Computed values

gas-phase reaction Os(PF3)3 → Os(PF3)2 + PF3 by ωB97M-V//PBE0-D3(BJ) (remark: this method missed its lab check; a ground state's spin is unsure) => bond dissociation enthalpy, ΔH_298 200.4 kJ mol⁻¹, Gibbs free energy of reaction at 298 K and 1 bar 151 kJ mol⁻¹, Gibbs free energy of reaction at 500 K and 1 bar 115 kJ mol⁻¹, Gibbs free energy of reaction at 700 K and 1 bar 79 kJ mol⁻¹
reaction Rh(acac)(CO)2(g) + 5/2 H2(g) → Rh(s) + 4 CO(g) + 3 CH4(g), acac: acetylacetonate by CCSD(T) with measured sublimation enthalpies => ΔH_rxn(298 K) -0.34 eV
amorphous SiO2 surface with 1.4 free OH/nm², etch step (*O)2SiF2 + Cl2(g) → (*O)SiClF2 + *OCl (Cl2 breaking the Si-O back bond; once the site has reacted with 1 HF), at the Si that starts bonded to F at 1.58, F at 1.58, O at 1.59 and O at 1.60 Å, whose 1.59 Å bond breaks, 1.45 nm² cell by HSE06-D3(BJ)//r2SCAN+rVV10 (remark: r2SCAN+rVV10 missed its lab check on barriers; a lower path may exist; one patch of a glass that a learned potential made; one site of one small amorphous model; the surface is metastable, as it has a lower form) => activation energy Ea with respect to the adsorbed reactant state 3.30 eV, ΔE‡ measured from the separated reactants 2.89 eV, Ea (reverse) 1.68 eV, overall activation energy (maximum energy increase from any state to any subsequent state) 3.30 eV
AlN (P63mc), recoiling N atom, wurtzite structure, bonded to 4 Al, 192-atom cell at 0 K, kicked along [0.11 0.08 -0.19 -1], 10° from pointing at a bonded neighbour, on a line that passes 0.3 Å from the Al atom 1.9 Å ahead by r2SCAN molecular dynamics (remark: not checked against measurements; from the kinematics of one head-on collision with a free atom) => lowest Xe ion impact energy that can deliver the threshold recoil for any residual damage 141 eV, minimum incident electron energy to transfer the threshold displacement energy (any surviving defect) 252 keV
InGaZnO4 quenched into the amorphous state at 270 K ps⁻¹, O atom (bonded to 3 In and 1 Zn at 1.88 to 2.49 Å), defect-free, quenched sample 4 by LAK on r2SCAN geometries (remark: such values missed their lab check; a learned potential made the glass) => ¹⁷O quadrupolar coupling constant C_Q -2.06 MHz
Ca-doped antipolar orthorhombic Pbca ZrO2 with 3.12% Ca on the cation sites and 1.56% charge-compensating O vacancies on the O sites, clamped to the polar phase's (001) plane at 0% biaxial strain, in its own lowest orientation, one quasi-random Zr31CaO63 cell by r2SCAN+rVV10 (remark: not checked against measurements) => energy relative to the polar orthorhombic Pca2_1 film -10.6 meV per formula unit
amorphous In-Ga-Zn oxide (In:Ga:Zn = 3:1:1), In atom (bonded to 6 O; 3.07 Å from the defect) at interstitial H (charge -1; as a hydroxyl; nearest metals In at 2.5 Å, Zn at 2.7 Å, In at 2.7 Å, In at 2.8 Å and In at 3.1 Å) by r2SCAN meta-GGA (remark: such values missed their lab check, which had only other elements; a learned potential made the glass; it may ionize in a larger cell; metals trap two of the electrons, and in HSE06 such forms are almost never as stable as charge +1; includes a lasting rearrangement of the glass) => ¹¹⁵In C_Q 90 MHz, electric-field-gradient (EFG) asymmetry η 0.12
pair of neutral K and Ca atoms in vacuum, lowest electronic state found, classical scattering by the repulsive part of the potential, by centre-of-mass energy by scalar-relativistic CCSD(T) (remark: not checked against measurements) => diffusion cross section at 100 eV 3.81 Å², diffusion cross section at 300 eV 2.06 Å², diffusion cross section at 1000 eV 0.953 Å², diffusion cross section at 3000 eV 0.417 Å²
rutile MgF2 (P42/mnm), interstitial O by DD-RSH-CAM (remark: a lower state may be missing; this method missed its lab check on levels) => free-to-bound emission linewidth at 300 K (hole capture in charge state -1) 1.29 eV
atomic N/Al(111), clean surface, coverage 0.91 per nm² by rev-vdW-DF2 (remark: the same calculation in r2SCAN+rVV10 missed its lab check) => adsorption energy, defined as E(adsorbate/surface) − E(surface) − E(free adsorbate) -6.62 eV, energy of adsorption from half an isolated N2 molecule -1.46 eV
the reaction Mo(CH2CHCHCH2)* → Mo(CH2CHCCH2)* + H* on Mo(110) by harmonic transition-state theory on optB88-vdW//rev-vdW-DF2 (remark: the same calculation in rev-vdW-DF2 missed its lab check on barriers) => log₁₀ of the forward rate constant kf (s⁻¹) at 200 °C 5.1, log₁₀ of the forward rate constant kf (s⁻¹) at 300 °C 6.7, log₁₀ of the forward rate constant kf (s⁻¹) at 400 °C 7.7
amorphous In-Ga oxide (In:Ga = 3:1), Ga atom (bonded to 4 O at 1.81 to 1.98 Å), defect-free, quenched sample 3 by r2SCAN with semicore states (remark: such values missed their lab check; a learned potential made the glass) => quadrupole interaction constant C_Q of the ⁷¹Ga nucleus 24.1 MHz
amorphous In2O3 (a-In2O3), O atom (bonded to 4 In; 2.92 Å from the defect) at an O vacancy (charge +2; the missing O was bonded to 4 In; nearest metals In at 2.0 Å, In at 2.4 Å, In at 2.5 Å, In at 2.7 Å and In at 3.2 Å) by r2SCAN meta-GGA (remark: not checked against measurements; a learned potential made the glass; includes a lasting rearrangement of the glass; without the cell's charged background, about 0.2 eV higher per unit of positive charge; with the core hole its sign may differ) => O 1s XPS binding energy shift (initial-state approximation) referenced to the mean of all O sites in the defect-free film 0.05 eV, defect-induced initial-state shift in the O 1s binding energy of the same atom -0.23 eV
oxygen vacancy (V_O) in amorphous indium gallium zinc oxide with In:Ga:Zn = 2:1:3, mean over sites by HSE06 (relaxed in HSE06) + transition-state theory with r2SCAN prefactors (remark: a learned potential made the glass; not checked against measurements) => log10(k/s⁻¹) for the lowest-barrier vacancy jump at 100 °C, q = +2 5.5, log10(k/s⁻¹) for the lowest-barrier vacancy jump at 250 °C, q = +2 7.7, log10(k/s⁻¹) for the lowest-barrier vacancy jump at 400 °C, q = +2 8.8
Cu2O(100) surface bearing 5.6 bridging OH groups per nm², representing the native oxide of copper, reaction [C6H6N]* + MoCl5 → Cl* + [C6H6N]MoCl4 at a full inhibitor layer of aniline (bound by aniline + OH* → C6H6N* + H2O; 4.2 per nm²), 1.43 nm² cell by r2SCAN+rVV10 (remark: not checked against measurements; a surface atom is drawn up, over an unknown barrier; in the adsorbed product the ligand only bridges to the surface; other bonds change too) => reaction energy to the adsorbed products, relative to the separated reactants 0.11 eV
Si(100)-p(2×2) (clean, buckled dimers), B atom (in BCl2; bonded to 2 Cl, and to Si of the surface) of reacted BCl3 (split into BCl2 (on Si) and Cl (on Si)), coverage 0.85 per nm² by r2SCAN ΔSCF on r2SCAN+rVV10 geometries (remark: not checked against measurements; other products may be lower; less sure, as electrons probably drifted into a level that the hole pulls down) => B 1s core-level shift with respect to B bound to 3 Cl atoms in gaseous BCl3 -3.90 eV, final-state relaxation contribution to the B 1s chemical shift from boron bonded to 3 chlorine atoms in the free BCl3 molecule -2.93 eV
gaseous SnCl2(NCMe), name: (acetonitrile)dichlorotin by ωB97M-V//ωB97X-D3(BJ) => Sn-centred 5p character of the orbital holding the additional electron in the fragmented anion 88 %, Cl-centred 3p character of the orbital holding the additional electron in the fragmented anion 10 %, RMS radius of the excess-electron orbital in the fragmented anion 2.1 Å
TaF4* on Al-terminated Al3Ta(110) by rev-vdW-DF2 => shortest bond from adsorbate Ta to surface Ta 2.60 Å, shortest adsorbate-to-substrate Ta–Al bond distance 2.95 Å, shortest adsorbate-to-substrate F–Al bond distance 1.98 Å, d_Ta–F of the adsorbed species 2.03 Å
the gas-phase dissociative ionization e⁻ + Ru(PF3)3 → Ru(PF3)2 + PF3⁺ + 2 e⁻ by r2SCAN-D4//ωB97X-D3(BJ) (remark: not checked against measurements; a ground state's spin is unsure) => thermochemical threshold at 0 K 12.83 eV
Cu (Fm-3m), N migration by the interstitial mechanism, under 1 bar each of NH3 and H2, as if the solution stayed dilute and no compound formed by r2SCAN + harmonic transition-state theory (remark: this method missed its lab check on diffusivities) => log10 permeability in atoms/(m·s) at 100 °C -25.8, log10 permeability in atoms/(m·s) at 400 °C -3.3, log10 permeability in atoms/(m·s) at 800 °C 7.4
polar orthorhombic (Pca21) Hf0.5Zr0.5O2 with Ca on 3.12% of the cation sites and compensating vacancies on 1.56% of the O sites, (001) film at +2% biaxial strain, one quasi-random Zr16Hf15CaO63 cell by DFT (PBEsol) (remark: not checked against measurements) => cell parameter a 5.350 Å, lattice constant b 5.140 Å, unit-cell parameter c 5.015 Å
HCHO adsorbed on Si-terminated ZrSi2(021) (axes c < a < b) by detailed balance with unit sticking on RPBE//rev-vdW-DF2 (remark: the same calculation in rev-vdW-DF2 missed its lab check on binding energies) => desorption rate constant at 200 °C, log10(k/s⁻¹) 4.7, desorption rate constant at 300 °C, log10(k/s⁻¹) 6.8, desorption rate constant at 400 °C, log10(k/s⁻¹) 8.3
gas-phase formation of MoO2(CH3O)Cl and HCl from MoO2Cl2 and CH3OH by protonolysis by r2SCAN-D4//ωB97X-D3(BJ) (remark: the same calculation in ωB97M-V missed its lab check on activation energies) => Δ‡H at 298 K (singlet PES, referenced to separated reactants) 15.1 kJ mol⁻¹
the gas-phase dissociative electron attachment e⁻ + Ti(C5Me5)(OMe)3 → Ti(C5Me5)(OMe)2⁻ + OCH3 by ωB97M-V//ωB97X-D3(BJ) (remark: not checked against measurements; a ground state's spin is unsure) => thermochemical threshold at 0 K 3.55 eV